{"compound": "β-Si₃N₄", "system": "Pd(Si) center, net spin 2 μB at charge 0 and 3 μB at charge -1", "method": "HISS", "remark": "the spin is unsure; such values missed their lab check", "spectral width of the emission at T = 0 K (e⁻ capture, initial q = 0) [eV]": 0.55, "luminescence band width at 0 K for capture of a hole by the defect with charge -1 [eV]": 0.47}